Computed values

* amorphous ternary oxide containing indium and gallium in a mole ratio of 1 to 1, O atom (bonded to 1 In and 2 Ga; 2.67 Å from the defect) at interstitial H (charge -1; as H on metal; nearest metals In at 1.8 Å, Ga at 2.9 Å, Ga at 3.0 Å, Ga at 3.2 Å and Ga at 3.3 Å): LAK on r2SCAN geometries (remark: such values missed their lab check; a learned potential made the glass; usually not the lowest form at this charge) C_Q (e²qQ/h) of ¹⁷O 6.32 MHz
* 4H-SiC, C self-interstitial next to F in an interstitial position, in its lowest form at each charge: DD-r2SCAN (remark: not checked against measurements) (2-/3-) defect level above the top of the valence band 3.15 eV, pressure coefficient of the (-2/-3) charge transition level with respect to the valence band edge 15 meV/GPa, pressure coefficient of the depth of the (-2/-3) charge transition level below the conduction band edge -12 meV/GPa
* Al/Ru-terminated RuAl(110) with an adlayer of P atoms, 1.01 nm² cell: r2SCAN+rVV10//rev-vdW-DF2 (remark: not checked against measurements; at best metastable in rev-vdW-DF2; the slab's lower magnetic state isn't used) integral formation energy per adsorbate at 16.8 nm⁻², PH3(g)/H2(g) references -0.82 eV
* hexagonal La2O3, Ge substitutional on La next to an Y substitutional on La, charge 0, spin 1/2, about Cs symmetry, nucleus: La with 7 O at 2.34 to 2.70 Å, 3.45 Å from the atom with the most spin, mean of 2 alike: DFT-HSE06 (remark: this charge is never the stable one) spin density integrated over the atom's Voronoi cell 0.005 electrons, d-projected spin magnetization within the atom's PAW sphere 0.002 electrons, f-orbital spin population in the atom's PAW sphere 0.001 electrons
* nitrogen out-diffusion at the Si-terminated C49-TiSi2(021) surface, axes a < c < b, the most weakly bound atom of an adsorbed layer of 4.9 N atoms/nm² (4 per cell), with the others left on the surface, from its most stable site up to 2.37 Å deep to that on the surface: rev-vdW-DF2 + harmonic transition-state theory (remark: not checked against measurements; the real surface would probably be partly covered by its own adatoms) log₁₀[k(200 °C)/s⁻¹] 6.4, log₁₀[k(300 °C)/s⁻¹] 7.5, log₁₀[k(400 °C)/s⁻¹] 8.3
* CH3OH adsorbed on the Ir(211) surface with 1.6 preadsorbed EtCp ligands per nm², 1.82 nm² cell: r2SCAN+rVV10//rev-vdW-DF2 (remark: the same calculation in rev-vdW-DF2 missed its lab check on clean surfaces; the clean surface's cell may differ in width) ΔΔE_ads vs. clean surface (positive = weaker binding) 0.17 eV
* diamond cubic Si, substitutional Au next to Cr in an interstitial position, charge +1, spin 1, about C3v symmetry, nucleus: Au with 4 Si at 2.36 to 2.49 Å and 1 Cr at 2.59 Å, part of the defect, 2.59 Å from the atom with the most spin: DD-PBE0 on HSE06 geometries (remark: may be spin-contaminated) spin density integrated over the atom's Voronoi cell -0.258 electrons
* porous organosilicate glass (SiCOH) with a CH3:Si ratio of 2:3 (Si27C18O45H54 model), reaction Si-O + CH3OH → Si-OCH3 + H-O of one molecule with one Si-O bond, at one 1.63 Å bond picked for a low product, with the attacked Si bonded to 3 O and 1 C, and the leaving O to 2 Si at an angle of 138° to the bond: r2SCAN on r2SCAN+rVV10 geometries (remark: the same calculation in r2SCAN+rVV10 missed its lab check on reaction energies; the glass is a bond-switching model) energy of the product minus that of the free molecule plus the empty glass -0.25 eV
* ZnTe [F-43m], Te vacancy next to H in an interstitial position, in its lowest form at each charge: DFT-r2SCAN (remark: not checked against measurements) V_rel (q = +1, E_F = VBM) -0.4 Å3, charge-state +1 relaxation volume, Fermi level pinned to the conduction band edge 15.8 Å3, (dE_f/dε_∥)_min over orientations, (001) biaxial strain, tension positive, q = +1, E_F = E_VBM -25 meV/%, largest (most positive) strain derivative of the formation energy among defect orientations, (001) biaxial tension, charge state +1, Fermi level at the valence band maximum 52 meV/%, strain derivative of the defect formation energy for uniaxial stress along [110] (tensile strain positive), charge state +1, E_F at the VBM, minimum over defect orientations -16 meV/%, maximum strain derivative of the defect formation energy over orientations, uniaxial tension along [110], charge state +1, Fermi level at the VBM 68 meV/%
* isolated Ag adatom on Hf(0001) at an A step (square microfacet): transition-state theory on RPBE with PBEsol's prefactor (remark: the same calculation in r2SCAN+rVV10 missed its lab check on barriers; the program warned about an electronic state; the slab's magnetism may be an artefact) per-path rate constant for hopping along the foot of the step at 25 °C 1.6e+08 s⁻¹, per-path rate constant for hopping along the foot of the step at 100 °C 1e+09 s⁻¹, per-path rate constant for hopping along the foot of the step at 250 °C 9.2e+09 s⁻¹, per-path rate constant for hopping along the foot of the step at 400 °C 3.1e+10 s⁻¹
* ordered AlSb0.125As0.875 [F-43m], Mg in an interstitial position, an ordered alloy, with the pure elements as reservoirs: DFT-HSE06 (remark: a lower state may be missing; the guest may have taken a host atom's site; not checked against measurements) defect formation energy of the 0 charge state for E_F at the valence band edge 2.16 eV
* amorphous HfO2 on amorphous InGaZn4O7, Ga atom (bonded to 3 O at 1.84 to 1.97 Å; 1.5 Å from the defect's centre; 3.8 Å into the amorphous InGaZn4O7 from the interface) at an O vacancy (charge 0; 2.7 Å into the amorphous InGaZn4O7 from the interface) in a stack: PBEsol ΔSCF on HSE06 geometries (remark: atoms' shifts narrowly missed their lab check; one small model of the interface) defect-induced shift in the Ga 2p binding energy of the same atom -0.25 eV, initial-state term of ΔE_B(Ga 2p) relative to the same atom in the defect-free model 0.45 eV, ΔE_B^final(Ga 2p), screening term only, vs. the same atom without the defect -0.70 eV